crystal  space group  case  theory  remark  electronic DOS in a window of about ±0.4 eV centered on the Fermi energy [states/eV per atom]
GeSbScTe4  R3m  -  DFT (LDA)  doubtful  0.145
C2Mo3N2Ti  P-3m1  P on the C site, x_P = 25%  DFT-PBE  -  0.374